DFT results

RPBE ΔSCF on r2SCAN+rVV10 geometries run on clean Co(0001), surface Co atom (bonded to 9 Co, and to N of the adsorbate; 0.2 Å above the adsorbate-free surface's top heavy atom; one of 2 alike) beside intact adsorbed N2O, coverage 1.19 per nm² (remark: its calibration, in a metal, may not carry over; at best metastable, as a reacted form is lower; about the mean of a spin-split line) finished: Co 2p3/2 core-level binding energy (CLBE, Fermi-level reference, aligned to one measured peak) = 778.18 eV
HSE run on monoclinic HfO2 (#14), technetium atom occupying a hafnium lattice site, charge -2, spin 1/2, about C1 symmetry, nucleus: O with 3 Hf at 2.10 to 2.19 Å and 1 Tc at 2.33 Å, 2.33 Å from the atom with the most spin finished: oxygen-17 hyperfine interaction tensor eigenvalue closest to zero = -6.57 MHz, ¹⁷O principal hyperfine coupling constant (middle by magnitude) = -6.95 MHz, largest-magnitude principal value of the ¹⁷O hyperfine tensor = -11.7 MHz, A_iso^core(¹⁷O) = 0.33 MHz
r2SCAN with HSE06 band edges run on Ga7AlAs8 (F-43m), O on As's site, an ordered alloy, on the 16e site with 1 Al + 3 Ga neighbours at a mean 2.45 Å (remark: this method missed its lab check on levels) finished: zero-phonon line energy E_ZPL for capture of a hole by the defect with charge -1 = 0.86 eV
harmonic transition-state theory on rev-vdW-DF2 run on dissociation of adsorbed SiHCl3 into adsorbed SiCl3 and H on the F-covered, Si-terminated NbSi2(10-12) surface (16.3 F nm⁻²), 1.53 nm² cell (remark: this method missed its lab check on clean surfaces' barriers; the layer has a lower arrangement that the search missed; the barrier may be too high, as the path starts above the reactants' lowest state; the surface itself rearranges; the layer rearranges into a higher form than its reference, and a lower one may exist; may include a further rebuilding of the surface; may be too fast, as any rise to the separated fragments isn't counted) finished: log₁₀ of the reaction probability per gas-surface collision at 300 °C, without blocking by the layer = -31.6
r2SCAN+rVV10 run on ruthenium-doped 2H-WSe2 (P63/mmc) at a doping level of 6.7×10²⁰ atoms/cm³ (4.17% W-site substitution), bulk layered crystal, periodic array of neutral dopants, at the undoped r2SCAN+rVV10 lattice, site symmetry mm2 (remark: not checked against measurements; another form is close in energy, and other methods may prefer it) finished: average first-shell distance around ruthenium = 2.497 Å, shortest bond length around Ru = 2.426 Å, largest distance from Ru to a nearest neighbor = 2.532 Å, off-site displacement of the ruthenium atom = 0.30 Å, mean bond distance between the atom to be replaced and its first neighbours in the perfect host crystal = 2.533 Å, mean lattice strain Δa/a on cell relaxation = 0.029 %
r2SCAN+rVV10//rev-vdW-DF2 run on reaction H2* → 2 H* on Al-terminated γ-TiAl(110) precovered with 4.4 N(CH3)2 per nm², 1.37 nm² cell (remark: the same calculation in rev-vdW-DF2 missed its lab check on clean surfaces' barriers; the saddle is mainly another motion than the bond's breaking; the slab's lower magnetic state isn't used) finished: activation energy (Ea) relative to the adsorbed reactant state = 0.58 eV, activation energy of the reverse reaction from the separately adsorbed products = 2.30 eV, ETS relative to the gas-phase reactant = 0.51 eV
rev-vdW-DF2 run on Ir(C2H4)2(acac) adsorbed on Ir(111) precovered with 5.0 C2H5 per nm², 1.61 nm² cell, acac: acetylacetonate (remark: this method missed its lab check on clean surfaces; it may split as it lands; it binds differently on the clean surface) finished: coverage-induced change in adsorption energy from the clean surface (positive if weaker) = 1.70 eV
PBEsol ΔSCF on r2SCAN+rVV10 geometries run on bare Ta(110), C atom (in C14H17Ru; bonded to H, 2 C and Ru, and to Ta of the surface) of reacted Ru(EtCp)2 (split into C14H17Ru (on Ta) and H (on Ta)), coverage 0.81 per nm² (remark: its lab check passed, but had no case like this; other products may be lower) finished: C 1s core-level binding energy (CLBE, Fermi-level reference, aligned to one measured peak) = 284.81 eV
RPBE run on C diffusion along the Σ13 (510)[001] symmetric tilt grain boundary in fcc Cu (remark: the same calculation in r2SCAN missed its lab check) finished: Em(C_i) along [001] = 0.53 eV, Em(C_i) along [1-50] = 1.24 eV
harmonic transition-state theory on rev-vdW-DF2 run on reaction Ni(CH2CHCH2)(Cp)* → Ni(CH2CHCH2)* + (Cp)* on Si-terminated NiSi2(111) precovered with 2.6 N(CH3)2 per nm², 1.15 nm² cell (remark: this method missed its lab check on clean surfaces' barriers; may be too fast, as any rise to the separated fragments isn't counted) finished: decadic logarithm of the forward rate coefficient in s⁻¹ at 200 °C = 7.7, decadic logarithm of the forward rate coefficient in s⁻¹ at 300 °C = 8.7, decadic logarithm of the forward rate coefficient in s⁻¹ at 400 °C = 9.4, log₁₀ of the reaction probability per gas-surface collision at 300 °C, without blocking by the layer = -0.1
r2SCAN+rVV10 run on single Co adatom on the Al_0.75Cu_0.25 top layer of Al(111) (remark: not checked against measurements; a lower site may have been missed; the adatom is metastable, as it's lower once it enters or rearranges the surface; functionals disagree on its spin; the added element's arrangement is assumed) finished: energy barrier for the exchange mechanism with a surface atom = 0.081 eV
r2SCAN+rVV10 on rescaled r2SCAN geometries run on Ni3Al (#221), interstitial iodine atom, most stable site, I taken from I2 gas (remark: not checked against measurements; run without spin, though r2SCAN would give the crystal moments; the lowest interstitial has a host atom off its site, which may take a high barrier to reach; in the undisturbed crystal it would dissolve less, bind to vacancies much more strongly and perhaps move faster; the small cell strains the interstitial, raising its energy) finished: energy of solution ΔE_sol (ZPE not included) = 6.36 eV, energy of solution corrected for zero-point vibrations using r2SCAN frequencies = 6.38 eV
PBEsol on r2SCAN geometries run on Ni3Si (#221), titanium diffusing interstitially (remark: not checked against measurements) finished: migration barrier in all three dimensions = 1.46 eV, formation energy of the highest transition state for Ti migration, referenced to bulk Ti = 4.63 eV, true interstitial energy above the ground-state configuration on a host lattice site = 1.35 eV, migration barrier for purely interstitial diffusion, without occupying a host lattice site = 1.53 eV
ωB97X-D3(BJ) run on gaseous Hf(OMe)4(NMe3), name: tetramethoxo(trimethylamine)hafnium finished: ∠(O–Hf–O)_max = 118 °
DD-RSH-CAM run on rhombohedral YOF (#166), cobalt atom occupying an yttrium lattice site (remark: this method missed its lab check on levels) finished: no-phonon line energy for electron trapping by the defect in charge state 0 = 5.02 eV, relaxation energy E_rel (electron capture, initial charge 0) = 1.82 eV, avg. phonon energy (e⁻ capture at q = 0) = 68 meV, lower-bound Huang-Rhys factor for capture of an electron by the defect with charge 0 = 26.7, classical electron capture barrier ΔEb (initial charge 0) = 1.40 eV, PL peak position for radiative electron capture by the 0 charge state = 3.20 eV
LAK on r2SCAN geometries run on amorphous In-Ga-Zn-O (In:Ga:Zn = 2:1:2), O atom (bonded to 2 In and 1 Zn; to 2 In, 1 Ga and 1 Zn without the defect; 2.93 Å from the defect) at an O vacancy (charge 0; the missing O was bonded to 2 Ga and 1 Zn; nearest metals Ga at 1.3 Å, Zn at 1.9 Å, Ga at 2.7 Å, Zn at 2.8 Å and In at 3.4 Å) (remark: such values missed their lab check; a learned potential made the glass; includes a lasting rearrangement of the glass) finished: ¹⁷O C_Q = 4.41 MHz
r²SCAN run on interstitial C at the Σ7 (321)[-111] symmetric tilt grain boundary in bcc W, one C atom per 0.38 nm² of boundary, pulled along its normal at 0 K with the lateral lattice held, 60-site bicrystal 5.5 Å across at its narrowest with boundaries 13 Å apart, strain counted from the clean bicrystal's length finished: distance between the C-W neighbours that the load stretches most (at 0% strain) = 2.51 Å, maximum void radius (center to nearest nucleus) at 0% strain = 2.1 Å
r2SCAN+rVV10 run on amorphous MgAl2O4, reaction Mg-O + HF → Mg-F + H-O of one molecule with one Mg-O bond, at one 2.01 Å bond picked for a low transition state, with the attacked Mg bonded to 5 O, and the leaving O to 2 Al and 1 Mg at angles of 98° and 151° to the bond (remark: a learned potential made the glass; other bonds change too; the attacked bond doesn't fully break) finished: ZPE-corrected minus uncorrected reaction energy (both measured from the free gas and the empty glass) = 0.10 eV
rev-vdW-DF2 on r2SCAN+rVV10 geometries run on one Cs atom on suspended single-layer 1T-HfSe2 with a closest-spaced pair of V_Se, one per face (remark: not checked against measurements; the empty opening is metastable) finished: trans-sheet penetration energy barrier measured from the as-landed position = 2.78 eV
optB88-vdW//rev-vdW-DF2 run on SiH3CH3 adsorbed on Si-terminated CoSi2(111) precovered with 3.4 acac per nm², 1.49 nm² cell, acac: acetylacetonate (remark: the same calculation in rev-vdW-DF2 missed its lab check on clean surfaces; the surface itself rearranges; the layer has a lower arrangement that the search missed) finished: adsorption energy, with more negative values meaning stronger binding = 0.26 eV
r2SCAN-D4//ωB97X-D3(BJ) (ωB97X-V for some structures) run on the gas-phase abstraction Ni(dmap)2 + CH3 → Ni(CH3N(CH2)CH2CH(CH3)O)(dmap) + CH4, dmap: 1-dimethylamino-2-propoxide (remark: the same calculation in ωB97M-V missed its lab check on transition metals' reaction enthalpies; spin-contaminated) finished: heat of reaction ΔH at 298 K = -86.6 kJ mol⁻¹
r2SCAN-D4//ωB97X-D3(BJ) run on reactant-side complex (gas-phase insertion, Nb(CH3)3Cl2 + SiCl2 → Nb(SiCl2CH3)(CH3)2Cl2), singlet (remark: not checked against measurements) finished: H − H(separated reactants) at 298 K = -17.1 kJ mol⁻¹
r²SCAN run on C on O's site in a stack of monoclinic HfO2(010) between TiN(001) electrodes with 3.7 more O per nm², 9.9 Å from the electrode's outer plane at interface 1, in the monoclinic HfO2, at a site bonded to 3 Hf, 9.4×10¹³ per cm² (remark: one site in one model) finished: q at EF of the electrode = -1 e, number of electrons transferred from the defect to the electrode (Bader) = -0.42, net atomic charge of C from Bader analysis = -1.48 e, closest-neighbor bond length of the C atom, to Hf = 2.060 Å
optB88-vdW on rev-vdW-DF2 geometries run on unmodified TiN (100) surface, ordered monolayer of the thiol C11H25NS (R-SH → RS* + ½ H2, R = 11-aminoundecyl), 4.48 molecules per nm², 2 per cell (remark: not checked against measurements) finished: ΔE_rxn per molecule (vs uncoated surface + gas, negative if favourable) = -2.62 eV